Simulation summary

CdAsP in C2 was studied in PBEsol, where its electronic DOS in a window of about ±0.2 eV centered on the Fermi energy equals 0.313 states/eV per atom.